We ran r2SCAN+rVV10 on ZrSSe (Se-Zr-S from the top) on PtSe2 in the AbC CbA stacking (stacking sequence read from the bottom up, capital letters denote anions, lattice-matched by strain) (remark: not checked against measurements) and found that its total energy minus that of the AbC AcB-stacked structure is 61.92 meV per unit cell, its perpendicular distance between facing atomic planes of neighbouring layers is 3.651 angstrom and its electrostatic potential jump from the vacuum below to the vacuum above is -215.1 mV.

When PtSSe (Se-Pt-S from the top) on SnS2 in the AbC CbA stacking (stacking sequence read from the bottom up, capital letters denote anions, lattice-matched by strain) is calculated with DFT (LDA) (remark: not checked against measurements), the total energy minus that of the AbC AcB-stacked structure is 79.30 meV per unit cell, the perpendicular distance between facing atomic planes of neighbouring layers is 3.528 angstrom and the electrostatic potential jump from the vacuum below to the vacuum above is 624.3 mV.